First-principles data

- Co at the Σ5 symmetric tilt grain boundary with [001] tilt axis and (210) GB plane in bcc Nb, preferred segregation site, areal solute density 1/0.98 nm⁻²: r2SCAN (remark: the two sides sheared, so it depends on the coverage) smallest Co-Nb spacing around the Co solute 2.48 angstrom, Bader charge of the cobalt solute -1.32 e, Hirshfeld-partitioned magnetic moment of solute Co 0.00 Bohr magnetons, Voronoi volume V_V of solute Co 14.0 Å3